a-Ta2O5 (4.7 OH/nm²), surface O atom (bonded to Ta; accepting an H bond from N; 0.4 Å below the adsorbate-free surface's top heavy atom) beside the adsorbed product of the step O-Zr(NMe2)3* + H2O → O-Zr(NMe2)2(OH)* + HNMe2 (earlier: Zr(NMe2)4 binds at O-H and loses NMe2 as HNMe2), surface coverage 0.79 nm⁻² / r²SCAN+rVV10 (remark: one small patch, and a learned potential made the glass; the surface is metastable, as it has a lower form; one NMe2 had taken a further hydrogen beforehand, which the equation doesn't show; the product may have lower forms) / O-Ta bond distance 1.75 angstrom / H···A distance as acceptor A in N–H···A 2.00 angstrom